DFT results

formula	space group	system	functional	remark	result
bare GaN(10-10)	-	ordered monolayer of the phosphonic acid C18H39O3P (R-PO(OH)2 → RPO3H* + H*, R = octadecyl, H* on a surface anion), 3.04 molecules per nm², 1 per cell	rev-vdW-DF2	not checked against measurements; protons moved, so the layer isn't quite the equation's product	energy of reaction per attached molecule starting from the unfunctionalised substrate and the gas (negative if downhill) -6.50 eV; areal reaction energy ΔE/A (uncoated surface and gas as reference, ΔE < 0 favorable) -19.8 eV/nm²
aqueous Sn-O scission with F⁻ as the etching species (Sn(OH)3-OSn(OH)3 cluster for SnO2)	-	plus 6 explicit H2O, etchant conc. 1 M, route beginning with attachment of the incoming group to the metal	PBE0-D3(BJ)/SMD//B3LYP-D4	this method missed its lab check; includes the metal's uptake of water; the metal may hold too few waters; forms with a further bridge, which can be much lower, were left out	ΔG of TS1 for Sn-F bond formation at 25 °C with respect to the separate reactants -66.7 kJ mol⁻¹; relative Gibbs energy ΔG of the intermediate (bond uncleaved, incoming non-water group bound to the metal, 25 °C, separated reactants as zero) -120.0 kJ mol⁻¹; product-complex free energy at 25 °C, referenced to the free reactants -109.7 kJ mol⁻¹
uncovered (111) face of rhodium	-	C atom (in C2H6Al; bonded to 3 H and Al) of the adsorbed product of the step AlMe3 → AlMe2* + Me*, adsorption density 1.01 nm⁻²	r2SCAN ΔSCF on r2SCAN+rVV10 geometries	its lab check passed, but had no case like this; the product may have lower forms	C 1s binding energy (referenced to the Fermi level, calibrated to one measured line) 283.44 eV
non-crystalline Ga-Zn oxide of metal composition Ga:Zn = 2:1	-	O atom (bonded to 2 Ga and 1 Zn at 1.82 to 1.90 Å), pristine, quenched model 8	LAK on r2SCAN geometries	such values missed their lab check; a learned potential made the glass	¹⁷O quadrupole coupling constant (C_Q) 5.13 MHz
NbAl3	I4/mmm	D022 structure, under a constant hydrostatic pressure of 4 GPa, in tension along [001], other stresses relaxed, stress and strain counted from the hydrostatic state	RPBE	-	Cauchy stress at 15% tensile strain 28.0 GPa
3C-SiC	-	Co dopant on a Si site (Co(Si)), net magnetization 1 μB (q = 0), 2 μB (q = -1), metastable geometry for q = -1	r2SCAN + one-dimensional multiphonon theory with HSE06 coupling	the carrier changes its orbital on the way; from an extrapolated curve; other routes probably dominate; such values missed their lab check badly, and real capture can be far faster	σ_p(T = 300 K) for direct multiphonon capture of a hole at a defect of charge -1 5.3e-19 cm²
non-crystalline In-Ga oxide of metal composition In:Ga = 1:2	-	In atom (bonded to 6 O; 3.34 Å from the defect) at an O vacancy (charge +2; the missing O was bonded to 1 In and 2 Ga; nearest metals Ga at 2.1 Å, Ga at 2.2 Å, In at 2.9 Å, In at 3.3 Å and Ga at 3.4 Å)	r2SCAN	such values missed their lab check, which had only other elements; a learned potential made the glass	indium-115 quadrupolar coupling C_Q -285 MHz; EFG asymmetry parameter η 0.83
non-crystalline Ga-Zn oxide of metal composition Ga:Zn = 5:1	-	Ga atom (neighbours O at 1.83, 1.88, 1.89 and 1.91 Å; nearest metal Ga at 3.00 Å; 2.52 Å from the defect) at an O vacancy (charge +2; the missing O was bonded to 3 Ga; nearest metals Ga at 2.2 Å, Ga at 2.5 Å, Ga at 2.6 Å, Ga at 3.1 Å and Zn at 3.1 Å)	r2SCAN ΔSCF	not checked against measurements; a learned potential made the glass; without the cell's charged background, about 0.2 eV higher per unit of positive charge	Ga 2p BE shift vs. mean Ga BE of the defect-free film 0.65 eV